| Crystal | Case | Functional | Remark | Initial-state Zn 1s binding energy relative to the average for zinc in the defect-free film [eV] | ΔE_B(Zn 1s, initial state) with respect to the same site in the defect-free cell [eV] |
|---|---|---|---|---|---|
| low-density amorphous structure of InGaZnO4 at 5.24 grams per cubic centimetre | Zn atom (bonded to 3 O and 1 H; to 4 O without the defect; 1.78 Å from the defect) at interstitial H (charge -1; as H on metal; nearest metals Zn at 1.7 Å, Zn at 1.8 Å, Zn at 3.5 Å, Ga at 3.6 Å and In at 3.7 Å) | r²SCAN | not checked against measurements; a learned potential made the glass; usually not the lowest form at this charge; includes a lasting rearrangement of the glass; without the cell's charged background, about 0.2 eV higher per unit of positive charge; with the core hole its sign may differ | 0.05 | -0.12 |